Calculated properties

When TiO2 in the rutile structure with Ti partially replaced by Al and V (1 and 1, respectively, in 8 formula units) (lowest-energy ordering found, stress-free lattice, symmetry P1, ideal rutile axes chosen so that a ≤ b, single domain, mechanically clamped response at 0 K) is calculated with DFT (PBEsol) (remark: the same calculation in r2SCAN+rVV10 missed its lab check; the cell is polar, so this may be a frozen ferroelectric's response; undoped rutile TiO2 comes out much too soft), the dielectric constant along c between fields of ±1 MV/cm is 69.7, the field-induced polarization at 1 MV/cm along c (stiffer field polarity) is 6.00 μC/cm², the U_stored (1 MV/cm, E ∥ c, stiffer polarity) is 2.96 J/cm³, the field-induced polarization at 1 MV/cm along c (softer field polarity) is 6.16 μC/cm² and the electrostatic energy density stored under a field of 1 MV/cm applied in the softer sense of the c axis is 3.08 J/cm³.

We ran B3LYP-D4/C-PCM with no outer waters on [VO2(C6H5O2)(OH)]- in aqueous media (tetrahedral, singlet, ligand bound by 1 phenolic O, protonated at phenolic O; ligand, in any protonation state: catecholate) and found that its highest normal-mode frequency (harmonic) is 3778 1/cm.